In3S4 (C2/m, No. 12) was studied in r2SCAN meta-GGA, where its minimum over directions of the r2SCAN phonon-limited resistivity ρ at room temperature equals 49.36 μΩ·cm, its resistivity anisotropy ρ_max/ρ_min (r2SCAN) equals 7.50, its Ziman resistivity ρe-ph at T = 77 K (r²SCAN) equals 13.07 μΩ·cm, its temperature coefficient of the phonon-limited resistivity at room temperature in r2SCAN equals 0.359 % per K, its r2SCAN Drude scattering time τ at room temperature equals 5.6 fs and its unscreened plasma frequency ωp from the r²SCAN functional equals 3.35 eV.

Within r2SCAN meta-GGA, Pd7Se4 (P21212, No. 18) is found to have a minimum over directions of the r2SCAN phonon-limited resistivity ρ at room temperature of 70.64 μΩ·cm.

Within r2SCAN meta-GGA, As4CoPd (P2/m, No. 10) is found to have a minimum over directions of the r2SCAN phonon-limited resistivity ρ at room temperature of 25.07 μΩ·cm.

Within r2SCAN meta-GGA, Cu5Ni5Y2 (Pmmm, No. 47) is found to have a minimum over directions of the r2SCAN phonon-limited resistivity ρ at room temperature of 9.49 μΩ·cm.

Within r2SCAN meta-GGA, Pd5Al6 (Immm) is found to have a minimum over directions of the r2SCAN phonon-limited resistivity ρ at room temperature of 12.01 μΩ·cm.

LaScSi3 (Cmcm, No. 63) was studied in r2SCAN meta-GGA, where its minimum over directions of the r2SCAN phonon-limited resistivity ρ at room temperature equals 22.86 μΩ·cm, its resistivity anisotropy ρ_max/ρ_min (r2SCAN) equals 2.82, its Ziman resistivity ρe-ph at T = 77 K (r²SCAN) equals 4.25 μΩ·cm, its temperature coefficient of the phonon-limited resistivity at room temperature in r2SCAN equals 0.395 % per K, its r2SCAN Drude scattering time τ at room temperature equals 12.4 fs and its unscreened plasma frequency ωp from the r²SCAN functional equals 3.20 eV.

Hf3Te2 (I4/mmm, No. 139) was studied in r2SCAN meta-GGA, where its minimum over directions of the r2SCAN phonon-limited resistivity ρ at room temperature equals 42.34 μΩ·cm, its resistivity anisotropy ρ_max/ρ_min (r2SCAN) equals 10.86, its Ziman resistivity ρe-ph at T = 77 K (r²SCAN) equals 13.08 μΩ·cm, its temperature coefficient of the phonon-limited resistivity at room temperature in r2SCAN equals 0.343 % per K, its r2SCAN Drude scattering time τ at room temperature equals 9.0 fs and its unscreened plasma frequency ωp from the r²SCAN functional equals 2.99 eV.

ScHf (Pmma) was studied in r2SCAN meta-GGA, where its minimum over directions of the r2SCAN phonon-limited resistivity ρ at room temperature equals 64.51 μΩ·cm, its resistivity anisotropy ρ_max/ρ_min (r2SCAN) equals 1.21, its Ziman resistivity ρe-ph at T = 77 K (r²SCAN) equals 12.25 μΩ·cm, its temperature coefficient of the phonon-limited resistivity at room temperature in r2SCAN equals 0.357 % per K, its r2SCAN Drude scattering time τ at room temperature equals 7.3 fs and its unscreened plasma frequency ωp from the r²SCAN functional equals 3.07 eV.